MoSiC2 in P3m1 by AM05 → computed VBM–CBM gap 0.00 eV
monoclinic Nb6C5 in C2/m, under uniaxial strain of +2.4% in the [100] direction, other dimensions fixed by revPBE → computed VBM–CBM gap 0.00 eV [expt.: unstrained Nb6C5 (phase not stated): band gap = 0 eV (a metal, no gap)]
antiperovskite Sc3InN in Pm-3m by DFT (r2SCAN) → computed VBM–CBM gap 0.00 eV
VO in R-3m, -0.5% uniaxial strain along [0001] by PBEsol+U → computed VBM–CBM gap 2.53 eV
Cs2AuInI6 in Pmn2_1 by DFT-PBE → computed VBM–CBM gap 0.33 eV
RuPdGe2 in Pmn2_1, +1.5% (100) biaxial strain, out-of-plane dimension fixed by DFT (r2SCAN) → computed VBM–CBM gap 0.00 eV
Ga2Al2NAs3 in R3m by PBE+D3(BJ) → computed VBM–CBM gap 0.00 eV
ordered Ba0.5Sr0.5ZrO3 in Pmm2 by HSEsol → computed VBM–CBM gap 4.69 eV
ordered Si1.5Ge1.5N4 in Pm, (001) biaxial strain, ε = -2.25% by PBE0@PBE → computed VBM–CBM gap 5.74 eV
Ruddlesden-Popper Sr2ZrO4 in I4/mmm by HSE06@PBE → computed VBM–CBM gap 5.13 eV
sigma-nickel(II) pyrophosphate, (001) biaxial strain, ε = +2% by DFT-PBE (remark: not the ground state) → computed VBM–CBM gap 1.14 eV
1T-HfS2 in P-3m1, +0.8% biaxial strain in the (0001) plane by rSCAN → computed VBM–CBM gap 0.97 eV [expt.: unstrained HfS2 (P-3m1): band gap = 1.96 eV (indirect)]
Li2TaNbO6 in R-3, +1.6% uniaxial strain along [1-100] by HSE06@PBE → computed VBM–CBM gap 4.69 eV
GeZr2O6 in Immm by HSE06@PBE → computed VBM–CBM gap 2.37 eV
InAlSb2 in P-4m2, +4.5% shear strain between [001] and [110] by HSE06@PBE → computed VBM–CBM gap 1.08 eV
BaSrTi2O6 in R3m, +2% biaxial strain in the (0001) plane, other dimensions held by PBEsol+SOC → computed VBM–CBM gap 2.31 eV [expt.: Ba0.5Sr0.5TiO3 (alloy, Pm-3m): optical gap = 3.96 eV (film)]